DFT results

Compound & Case & Theory & Remark & O K-edge absorption cross section at the 1st of 3 peaks [Mb] & O K-edge XAS intensity at the top of peak 2 of 3 (as a cross section) [Mb] & Maximum cross-section of the 3rd of 3 peaks in the O K-edge absorption spectrum [Mb] \\
\hline
low-density amorphous InGaZnO4 (5.24 g/cm³) & O atom (neighbours Ga at 1.84 Å (which has 4 O), Zn at 1.89 Å (4 O), In at 2.20 Å (5 O)), pristine, quenched model 4, 1 eV broadening, energies calibrated against the measured ZnO peak & r2SCAN with half a core hole & not checked against measurements; a learned potential made the glass & 0.91 & 1.15 & 0.75 \\